rev-vdW-DF2//r²SCAN+rVV10 predicts that the reaction [C6H6N]* + Si2Cl6 → Cl* + [C6H6N]Si(SiCl3)Cl2 at a full inhibitor layer of aniline (bound by aniline → C6H6N* + ½ H2; 5.4 per nm²), less one molecule per cell, on Cu(111) (clean surface) (surface cell area 1.48 nm²) (remark: not checked against measurements; a higher saddle may lie on the way; a lower path may exist; from a constrained structure, not a true saddle; the top may be a constrained point on the way into the layer) has a transition-state energy (relative to the separated reactants) of 2.39 eV.
optB88-vdW//r²SCAN+rVV10 gives the reaction C2H3O2* + H2 → AcOH + H* at a full inhibitor layer of acetic acid (bound by AcOH → C2H3O2* + ½ H2; 5.2 per nm²) on clean c-TaN(100), distorted (surface cell area 1.54 nm²) (remark: r2SCAN+rVV10 missed its lab check on layers' densities and losses; a structure isn't fully relaxed; the ideal slab's distortion is peculiar to this cell; the top comes before the co-reactant splits) an activation barrier (from the adsorbed state) of 1.21 eV and a transition-state energy (relative to the separated reactants) of 1.13 eV.
transition-state theory on optB88-vdW//r²SCAN+rVV10 gives the reaction O-[C3H9Si]* + Hf(NMe2)4 → O-Hf(NMe2)3* + [C3H9Si]NMe2 (Hf(NMe2)4 = tetrakis(dimethylamido)hafnium) at a full inhibitor layer of (dimethylamino)trimethylsilane (bound by SiMe3(NMe2) + H* → SiC3H9* + C2H7N; 2.5 per nm²), less one molecule per cell, on NH$_{2}$/OH/NH-terminated amorphous Si$_{2}$N$_{2}$O (1.7, 3.4 and 3.4 groups/nm², respectively) (at a gas pressure of 10 Pa, in a 1.18 nm² simulation cell) (remark: not checked against measurements; from a constrained structure, not a true saddle; its edge-sharing tetrahedra may be unusually reactive; one patch of a glass that a learned potential made; the slab has a lower form; with estimated vibrations) a log10 of the net rate per site in s⁻¹, ignoring competing reactions (150 °C) of -25.1, a log10 of the net rate per site in s⁻¹, ignoring competing reactions (250 °C) of -21.6 and a log10 of the net rate per site in s⁻¹, ignoring competing reactions (350 °C) of -19.2.
transition-state theory on r²SCAN+rVV10 predicts that the reaction C4H9S* → C4H9* + S* at a full inhibitor layer of butanethiol (bound by BuSH → C4H9S* + H*; 5.1 per nm²) on clean TiSi$_{2}$(001) with the C54 structure (surface cell area 1.57 nm²) (remark: this method missed its lab check on layers' densities and losses; the slab has a lower form; with estimated vibrations) has a Arrhenius activation energy of the forward reaction (250 °C) of 0.92 eV, a log10 of the prefactor of the forward reaction in s⁻¹ (250 °C) of 13.7, a log10 of the rate constant of the forward reaction in s⁻¹ (250 °C) of 4.8 and a log10 of the forward rate per site in s⁻¹, ignoring the reverse reaction (250 °C) of 4.8.
transition-state theory on rev-vdW-DF2//r²SCAN+rVV10 gives the reaction [C7H5O2]* + MoCl5 → Cl* + [C7H5O2]MoCl4 at a full inhibitor layer of benzoic acid (bound by PhCOOH + OH* → C7H5O2* + H2O; 3.4 per nm²) on amorphous SiO$_{2}$ surface with an OH density of 4.1 nm⁻² (at a gas pressure of 10 Pa, in a 1.45 nm² simulation cell) (remark: not checked against measurements; one patch of a glass that a learned potential made; the slab has a lower form; with estimated vibrations) a Arrhenius activation energy of the reaction from the adsorbed state (400 °C) of 2.17 eV, a log10 of the rate constant of the reaction from the adsorbed state in s⁻¹ (400 °C) of -4.0, a log10 of the reverse rate constant in s⁻¹ (400 °C) of -6.2, a Arrhenius activation energy of desorption of the gaseous product (400 °C) of 0.79 eV, a log10 of the rate constant of desorption of the gaseous product in s⁻¹ (400 °C) of 12.7 and a log10 of the reaction probability per collision (400 °C) of -16.8.
HSE06-D3(BJ)//r²SCAN+rVV10 gives the reaction Cl* + RuO4 → RuO4Cl* (bound by one of its O in the place of that Cl) on (0001)-oriented β-Si$_{3}$N$_{4}$ surface functionalized with chlorine at 6.0 atoms/nm² and NH at 6.0 groups/nm² (surface cell area 1.50 nm²) (remark: r2SCAN+rVV10 missed its lab check on barriers; a lower path may exist) an activation barrier (from the adsorbed state) of 1.97 eV and a transition-state energy (relative to the separated reactants) of 1.64 eV.
transition-state theory on r²SCAN+rVV10 predicts that the reaction Ru(EtCp)2 → C14H17Ru* + H* (by C-H scission; Ru(EtCp)2 = bis(ethylcyclopentadienyl)ruthenium) at a full inhibitor layer of 1-octanethiol (bound by OctSH → C8H17S* + ½ H2; 5.7 per nm²), less one molecule per cell, on Ru(0001) (clean surface) (at a gas pressure of 10 Pa, in a 1.57 nm² simulation cell) (remark: not checked against measurements; an unconfirmed saddle; the reference layer relaxed to a lower form; with estimated vibrations) has a Arrhenius activation energy of the reaction from the adsorbed state (250 °C) of 1.34 eV, a log10 of the prefactor of the reaction from the adsorbed state in s⁻¹ (250 °C) of 12.8, a log10 of the rate constant of the reaction from the adsorbed state in s⁻¹ (250 °C) of -0.1, a log10 of the reverse rate constant in s⁻¹ (250 °C) of 8.6 and a log10 of the reaction probability per collision (250 °C) of -14.2.
transition-state theory on ωB97M-V//r²SCAN+rVV10 predicts that the reaction Ru(EtCp)* + H2 → RuH* + EtCpH on hydroxylated monoclinic ZrO2(-111), with 4.5 bridging OH per nm², carrying the product of O-H* + Ru(EtCp)(dmpd) → O-Ru(EtCp)* + Hdmpd (at a gas pressure of 10 Pa, in a 1.33 nm² simulation cell) (remark: not checked against measurements; a barrierless path may exist; from a constrained structure, not a true saddle; includes a rearrangement of the surface; with estimated vibrations) has a log10 of the rate constant of the reaction from the adsorbed state in s⁻¹ (250 °C) of 9.6.
transition-state theory on HSE06-D3(BJ)//r²SCAN+rVV10 gives bis(ethylcyclopentadienyl)ruthenium adsorbed on hydroxylated rutile SnO$_{2}$(110) carrying 4.7 terminal OH per nm² and 4.7 bridging OH per nm² (at a gas pressure of 10 Pa, in a 1.29 nm² simulation cell) (remark: not checked against measurements; an electron probably moves on adsorption; sensitive to the slab's thickness) a log10 of the equilibrium fractional coverage by the intact molecule, ignoring reactions (250 °C) of -5.5.
HSE06-D3(BJ)//r²SCAN+rVV10 predicts that the reaction O-H* + Mo(cht)(CO)3 → O-Mo(CO)3(cht·H)* (Mo(cht)(CO)3 = tricarbonyl(cycloheptatriene)molybdenum) on amorphous HfO2 with 6.7 OH per nm² (1.19 nm² cell) (remark: r2SCAN+rVV10 missed its lab check on barriers; a higher saddle may lie on the way; a lower path may exist; one patch of a glass that a learned potential made) has an activation barrier (from the adsorbed state) of 1.88 eV and a transition-state energy (relative to the separated reactants) of 0.48 eV.
transition-state theory on rev-vdW-DF2//r²SCAN+rVV10 gives the reaction [C2H5S2]* + Ru(EtCp)2 → EtCp* + [C2H5S2]Ru(EtCp)* (Ru(EtCp)2 = bis(ethylcyclopentadienyl)ruthenium) at a full inhibitor layer of 1,2-ethanedithiol (bound by ethanedithiol → C2H5S2* + ½ H2; 3.4 per nm²), less one molecule per cell, on bare TiN(100) (1.78 nm² cell, gas at 10 Pa) (remark: not checked against measurements; an unconfirmed saddle; other bonds change too; the product can fall back, so it assumes a further step that takes 1 s; the reference layer relaxed to a lower form; with estimated vibrations) a log10 of the net rate per site in s⁻¹, ignoring competing reactions (150 °C) of -16.8, a log10 of the net rate per site in s⁻¹, ignoring competing reactions (250 °C) of -16.2 and a log10 of the net rate per site in s⁻¹, ignoring competing reactions (350 °C) of -15.9.
optB88-vdW//r²SCAN+rVV10 predicts that the reaction O-H* + Hf(NMe2)4 → O-Hf(NMe2)3* + HNMe2 (Hf(NMe2)4 = tetrakis(dimethylamido)hafnium) at a full inhibitor layer of aniline (bound by aniline + OH* → C6H6N* + H2O; 3.3 per nm²), less one molecule per cell, on hydroxylated hexagonal La2O3(0001), with 10.0 OH per nm² (1.20 nm² cell) (remark: not checked against measurements; the slab has a lower form; the surface has many forms, and lower ones may exist) has a transition-state energy (relative to the separated reactants) of 0.07 eV, an activation barrier (from the adsorbed state) of 1.23 eV, a shift of the transition-state energy by the inhibitor (inhibited less uninhibited surface, each at its best site) of 1.68 eV, a reaction energy (from the separated reactants to the adsorbed products) of -0.92 eV and a reaction energy (from the separated reactants to the separated products) of -1.11 eV.